compound  space group  system  functional  remark  result
the gas-phase dissociation Si(OH)⁻ → Si + OH⁻  -  -  ωB97M-V//ωB97X-D3(BJ)  not checked against measurements  fragmentation energy at 0 K 3.71 eV
amorphous HfO2 with 6.7 OH per nm²  -  C atom (bonded to H and 2 C) of intact adsorbed hexafluoroacetylacetone (enol), coverage 0.84 per nm²  HSE06 ΔSCF on r²SCAN+rVV10 geometries  its lab check passed, but had no case like this; one small patch, and a learned potential made the glass; at best metastable, as a reacted form is lower; a bond of the surface opens  C 1s XPS peak position on a binding-energy scale zeroed at the adsorbate-free surface's vacuum level and calibrated with one measured line 289.56 eV
α-quartz SiO2  P3221  As on Si's site, net spin 1 μB at charge 0 and 0 μB at charge -1  DFT-HSE06  one charge is never the lowest (negative U); such values missed their lab check  lattice relaxation energy in charge state 0, starting from the relaxed structure of charge state -1 1.57 eV; HR factor, q = 0, starting at the q = -1 geometry 41; effective phonon energy at charge 0, 0/-1 configuration coordinate 32 meV; lattice relaxation energy in charge state -1, starting from the relaxed structure of charge state 0 1.83 eV; HR factor, q = -1, starting at the q = 0 geometry 44; effective phonon energy at charge -1, 0/-1 configuration coordinate 36 meV
Mn impurity at the (10-12) symmetric tilt boundary with [1-210] tilt axis in hexagonal close-packed Ru  -  A = 0.69 nm² per solute  RPBE  only its sign in r2SCAN was checked against measurements  Rice-Wang change in work of separation per solute atom, solute left in its as-cleaved position (negative if embrittling) 0.08 eV
Ir-site Co at the [1-10] symmetric tilt Σ3 (112) grain boundary in CsCl-type IrAl  -  solute replacing Ir at 1.4 Å from the GB plane, coverage of 1 atom per 0.88 nm²  DFT-r2SCAN  not checked against measurements  segregation energy relative to a substitutional site in bulk IrAl (negative = favorable segregation) -0.06 eV
amorphous Ga-Zn oxide (Ga:Zn = 2:1)  -  O atom (bonded to 2 Ga and 1 Zn at 1.80 to 2.02 Å), defect-free, quenched sample 1  DFT-r2SCAN  such values missed their lab check; a learned potential made the glass  ¹⁷O quadrupolar coupling constant C_Q 4.92 MHz; quadrupole asymmetry parameter η 0.15
amorphous ternary oxide containing indium and zinc in a mole ratio of 1 to 1  -  O atom (bonded to 3 In and 1 Zn; to 1 In and 3 Zn without the defect; 1.48 Å from the defect) at interstitial H (charge -1; as a hydroxyl; nearest metals Zn at 2.0 Å, In at 2.4 Å, In at 2.7 Å, In at 2.7 Å and In at 3.0 Å)  DFT-r2SCAN  such values missed their lab check; a learned potential made the glass; metals trap two of the electrons, and in HSE06 such forms are almost never as stable as charge +1  ¹⁷O quadrupolar coupling constant C_Q 3.31 MHz; quadrupole asymmetry parameter η 0.31
single Au adatom on free-standing pristine monolayer 1H-MoS2 under 6% biaxial tensile strain  -  -  rev-vdW-DF2 on r²SCAN+rVV10 geometries  the same calculation in r2SCAN+rVV10 missed its lab check  E_ads at the most favorable site, referenced to the isolated atom, positive for binding 0.91 eV; energy at the penetration transition state, referenced to the free atom 0.88 eV
amorphous 4:2:3 indium-gallium-zinc oxide  -  O atom (bonded to 4 In; 3.04 Å from the defect) at an O vacancy holding one H (charge -1; as H on metal; the missing O was bonded to 1 In, 1 Ga and 1 Zn; nearest metals Ga at 1.4 Å, In at 1.8 Å, Zn at 2.2 Å, In at 3.2 Å and Zn at 3.3 Å)  DFT-r2SCAN  not checked against measurements; a learned potential made the glass; it may ionize in a larger cell; metals trap two of the electrons, and in HSE06 such forms are almost never as stable as charge +1; without the cell's charged background, about 0.2 eV higher per unit of positive charge; with the core hole its sign may differ  initial-state O 1s binding energy relative to the average for oxygen in the defect-free film -0.53 eV; O 1s binding energy shift in the initial-state approximation, relative to the same atom without the defect 0.03 eV
Si  No. 227  Si primary knock-on atom (PKA), struck atom bonded to 4 Si, 14.3 eV transferred, single event, 144 atoms per cell, 0 K, initial momentum along [-0.6 1 -0.49], 18° off the direction to a bonded atom, Si lying 2.2 Å downrange at a lateral offset of 0.7 Å  r²SCAN molecular dynamics  from the last frame, without relaxing  number of Si lattice sites left unoccupied 1; total number of atoms left in interstitial, off-lattice or antisite positions 2; number of replacement atoms (excluding antisites) 0.00; final PKA displacement 1.2 Å
SiC on the (211) surface of iridium  -  -  r²SCAN+rVV10//rev-vdW-DF2  the same calculation in rev-vdW-DF2 missed its lab check  E_form (ref. CH4(g), SiH4(g), H2(g)) -0.42 eV
Mo(110), with half a layer of O in threefold hollows (2×1), after adsorbing 10.7 F per nm²  -  reaction F(g) → F(surface), 1.12 nm² cell  rev-vdW-DF2//r²SCAN+rVV10  r2SCAN+rVV10 missed its lab check; a rebuilt layer, which a real surface needn't reach  avg. reaction energy, zero to current coverage -4.60 eV